DFT results

Within r2SCAN+rVV10, a free-standing (001) slab of polar orthorhombic (Pca21) HfO$_{2}$ with 6 cation layers (polar axis c, in-plane lattice relaxed, with areas as cut, with 1 × (OH⁻ added on the positive face and H⁺ added on the negative face) per 26 Å² cell) (remark: not checked against measurements) is found to have a mean cation–O bond length for 2-coordinate O on the positively polarized surface of 1.99 angstrom, a mean Bader charge q$_{B}$ of μ_2-O at the surface on the positive side of the polarization of -1.29 e, a mean cation–O bond length for 4-coordinate O on the positively polarized surface of 2.20 angstrom, a mean Bader charge q$_{B}$ of μ_4-O at the surface on the positive side of the polarization of -1.36 e, a mean length of the bonds from OH to its 2 coordinating metal ions at the positive polar termination of 2.22 angstrom and an average Bader charge q$_{B}$ of OH bridging 2 cations on the positively polarised face of -0.70 e. Within r2SCAN+rVV10, a free-standing (101) film of 12 cation layers cut from non-polar orthorhombic (Pbcn) Hf0.5Zr0.5O2 (indexed on a 4.9 × 5.7 × 5.2 Å cell, Hf and Zr in alternate planes, bare) (remark: not checked against measurements) is found to have an average bond length of 2-fold coordinated O at the surface with the lower vacuum level of 2.02 angstrom, a ⟨q$_{Bader}$⟩ of O bound to 2 cations at the lower-E$_{vac}$ surface of -1.26 e, an average bond length of 3-fold coordinated O at the surface with the lower vacuum level of 2.13 angstrom and a ⟨q$_{Bader}$⟩ of O bound to 3 cations at the lower-E$_{vac}$ surface of -1.32 e. a free-standing (101) slab of polar orthorhombic (Pca21) ZrO$_{2}$ with 8 cation layers (1 by 2 cell, polar axis c, positive face takes up 1 OH⁻ and negative face an equal number of H⁺ per 74 Å² cell) was studied in r2SCAN+rVV10 (remark: not checked against measurements), where its mean cation–O bond length for 2-coordinate O on the positively polarized surface equals 2.01 angstrom, its mean Bader charge q$_{B}$ of μ_2-O at the surface on the positive side of the polarization equals -1.27 e, its mean cation–O bond length for 3-coordinate O on the positively polarized surface equals 2.14 angstrom, its mean Bader charge q$_{B}$ of μ_3-O at the surface on the positive side of the polarization equals -1.33 e, its mean length of the bonds from OH to its 2 coordinating metal ions at the positive polar termination equals 2.25 angstrom and its average Bader charge q$_{B}$ of OH bridging 2 cations on the positively polarised face equals -0.69 e.